Calculated properties

crystal	symmetry	functional	result
triclinic Br16 Os3 Sc12	P-1, No. 2	r2SCAN+rVV10	nearest-neighbour Sc–Br distance 2.65 angstrom; nearest-neighbour Sc–Os distance 2.69 angstrom
cubic Rh1 Si1 V6	Pm-3, No. 200	r2SCAN	nearest-neighbour V–V distance 2.34 angstrom; nearest-neighbour V–Si distance 2.63 angstrom; nearest-neighbour V–Rh distance 2.64 angstrom
orthorhombic Hf4 N6 Zr1	Cmcm, No. 63	r2SCAN	nearest-neighbour Hf–N distance 2.08 angstrom; nearest-neighbour Zr–N distance 2.21 angstrom
BaIr2GaP	I4mm	r2SCAN	nearest-neighbour Ir–P distance 2.31 angstrom; nearest-neighbour Ir–Ga distance 2.49 angstrom; nearest-neighbour Ba–P distance 3.41 angstrom
orthorhombic Au3 Pt1 Sc4	Pmmm, No. 47	r2SCAN	nearest-neighbour Sc–Pt distance 2.84 angstrom; nearest-neighbour Sc–Au distance 2.89 angstrom
RbU2O5F	P4/mmm	r2SCAN+U	nearest-neighbour U–O distance 2.12 angstrom; nearest-neighbour U–F distance 2.29 angstrom; nearest-neighbour Rb–O distance 3.00 angstrom
Fr5RbH6	C2/m	r2SCAN+rVV10	nearest-neighbour Rb–H distance 3.03 angstrom; nearest-neighbour Fr–H distance 3.16 angstrom
monoclinic H2 O4 Tm1 Y1	Pm, No. 6	r2SCAN	nearest-neighbour O–H distance 0.96 angstrom; nearest-neighbour Tm–O distance 2.23 angstrom; nearest-neighbour Y–O distance 2.26 angstrom